First-principles data

According to MVS, rhombohedral FePtF6 (R-3, rhombohedral) has a N(E) within ~0.2 eV of E_F of 0.317 states/eV per atom, a spin polarization ratio near the Fermi energy of -100 % and a largest local spin magnetic moment μ_spin of 4.092 μB.

According to hybrid DFT (HSE06), rhombohedral Co3Pt2Ni3 (R-3m, rhombohedral) (remark: doubtful: the cell isn't fully relaxed) has a N(E) within ~0.2 eV of E_F of 0.461 states/eV per atom, a spin polarization ratio near the Fermi energy of -52.67 % and a largest local spin magnetic moment μ_spin of 2.182 μB.

According to SCAN+rVV10, rhombohedral Al5N2As3 (R3m, rhombohedral) has a N(E) within ~0.2 eV of E_F of 0.044 states/eV per atom.

According to hybrid DFT (HSE06), CoNiP (P4/nmm) (+3% biaxial strain in the (100) plane, other dimensions held) (remark: doubtful: the average over energy may be far from the value at the Fermi level itself, and can even change the other way) has a N(E) within ~0.2 eV of E_F of 0.084 states/eV per atom.

At the MS2 level, cubic Sc3BiN (Pm-3m, cubic) shows a N(E) within ~0.2 eV of E_F of 0.868 states/eV per atom.

At the WC level, cubic KPbTa2O6 (Fm-3m, cubic) (ε_[110] = -2%, uniaxial) shows a N(E) within ~0.2 eV of E_F of 0.238 states/eV per atom.

According to TASK, NpRu2Ge2 (I4/mmm) has a N(E) within ~0.2 eV of E_F of 1.136 states/eV per atom, a spin polarization ratio near the Fermi energy of 68.64 % and a largest local spin magnetic moment μ_spin of 3.953 μB.

At the DFT-LDA level, orthorhombic Hf3TiAu6 (Amm2, orthorhombic) shows a N(E) within ~0.2 eV of E_F of 0.861 states/eV per atom and a largest local spin magnetic moment μ_spin of 0.000 μB.

According to DFT-LDA, trigonal HfPt2Se5Te (P3m1, trigonal) has a N(E) within ~0.2 eV of E_F of 0.198 states/eV per atom.

According to TPSS, Hf6CoGa2 (P-62m) (at 8 GPa) has a N(E) within ~0.2 eV of E_F of 1.055 states/eV per atom.

At the DFT (PBEsol) level, tetragonal W4Ag (I4/m, tetragonal) shows a N(E) within ~0.2 eV of E_F of 0.762 states/eV per atom, a shear modulus (VRH average) of 83.80 GPa, an E_Hill of 227.7 GPa, a stiffness matrix element C11 of 381.8 GPa, a stiffness matrix element C12 of 172.8 GPa and a stiffness matrix element C13 of 234.2 GPa.

According to vdW-DF2, Ag2SnGeTe4 (Fmm2) has a N(E) within ~0.2 eV of E_F of 0.324 states/eV per atom.

According to DFT (PBEsol), tetragonal CeSF (P4/nmm, tetragonal) ((001) in-plane biaxial strain of -0.75%) (remark: doubtful) has a N(E) within ~0.2 eV of E_F of 2.224 states/eV per atom.

At the AM05 level, tetragonal BaMg2LaFe (P4/mmm, tetragonal) ((001) in-plane biaxial strain of +2%, no out-of-plane cell relaxation) shows a N(E) within ~0.2 eV of E_F of 0.906 states/eV per atom.

At the TM level, orthorhombic CaRuN3 (Cmcm, orthorhombic) shows a N(E) within ~0.2 eV of E_F of 0.458 states/eV per atom.

At the DFT (r2SCAN) level, trigonal Al4N2AsP (P3m1, trigonal) (at 10 gigapascals) shows a N(E) within ~0.2 eV of E_F of 0.176 states/eV per atom.

At the WC level, alpha-MoB2 (P6/mmm, hexagonal) (ε_[1-100] = +1%, uniaxial) shows a N(E) within ~0.2 eV of E_F of 0.495 states/eV per atom and a mean magnitude of the group velocity on the Fermi surface of 6.429 10⁵ m/s.

According to PBEsol+SOC, tetragonal Co4Rh (I4/m, tetragonal) has a N(E) within ~0.2 eV of E_F of 1.275 states/eV per atom, a largest local spin magnetic moment μ_spin of 1.745 μB and a largest single-atom μ_orb (magnitude) of 0.081 μB.

According to hybrid DFT (HSE06), orthorhombic AgAu2Sb (Pmmm, orthorhombic) has a N(E) within ~0.2 eV of E_F of 0.261 states/eV per atom.

According to DFT (r2SCAN), cubic Pt7Ni (Fm-3m, cubic) (ε_[111] = -1%, uniaxial) has a N(E) within ~0.2 eV of E_F of 1.402 states/eV per atom, a spin polarization ratio near the Fermi energy of -32.02 % and a largest local spin magnetic moment μ_spin of 1.119 μB.

At the MS1 level, tetragonal MnNi6Sn (P4/mmm, tetragonal) shows a N(E) within ~0.2 eV of E_F of 0.497 states/eV per atom, a spin polarization ratio near the Fermi energy of -21.74 % and a largest local spin magnetic moment μ_spin of 3.624 μB.

According to hybrid DFT (HSE06), blue gold (AuIn2) (ε_[111] = +0.75%, uniaxial) has a N(E) within ~0.2 eV of E_F of 0.304 states/eV per atom and a mean magnitude of the group velocity on the Fermi surface of 13.82 10⁵ m/s.

At the DFT (r2SCAN) level, Si5C2Ge3 (R3m) shows a N(E) within ~0.2 eV of E_F of 0.108 states/eV per atom.

According to BEEF-vdW, tetragonal TiW2Al5 (P4/mmm, tetragonal) has a N(E) within ~0.2 eV of E_F of 0.622 states/eV per atom.

At the hybrid DFT (HSE06) level, orthorhombic ScZr2Ag3Al3 (Amm2, orthorhombic) shows a N(E) within ~0.2 eV of E_F of 0.385 states/eV per atom.

According to DFT (r2SCAN), V5MoSi2 (P-4m2) has a N(E) within ~0.2 eV of E_F of 1.170 states/eV per atom.

At the v2-sregTM level, PdAu4Ag3 (I4/mmm) (+2.4% biaxial strain in the (001) plane, other dimensions held) shows a N(E) within ~0.2 eV of E_F of 0.309 states/eV per atom.

At the r²SCAN-L level, Co6PtPd (P4/mmm) (+3.6% uniaxial strain along [110]) shows a N(E) within ~0.2 eV of E_F of 1.010 states/eV per atom, a spin polarization ratio near the Fermi energy of -72.68 % and a largest local spin magnetic moment μ_spin of 1.863 μB.

According to DFT (PBEsol), tetragonal HfCoIn5 (P4/mmm, tetragonal) has a N(E) within ~0.2 eV of E_F of 0.470 states/eV per atom, a shear modulus (VRH average) of 38.39 GPa, an E_Hill of 101.2 GPa, a stiffness matrix element C11 of 151.3 GPa, a stiffness matrix element C12 of 52.42 GPa and a stiffness matrix element C13 of 69.45 GPa.

According to DFT (PBEsol), orthorhombic MgReS4 (Cmmm, orthorhombic) has a N(E) within ~0.2 eV of E_F of 0.568 states/eV per atom, a spin polarization ratio near the Fermi energy of 2.74 % and a largest local spin magnetic moment μ_spin of 0.631 μB.

According to vdW-DF2, trigonal Ti2PdNi3Al2 (P3m1, trigonal) has a N(E) within ~0.2 eV of E_F of 0.752 states/eV per atom.

At the MS-PBEl level, orthorhombic CaCu4P2 (Cmmm, orthorhombic) shows a N(E) within ~0.2 eV of E_F of 0.276 states/eV per atom.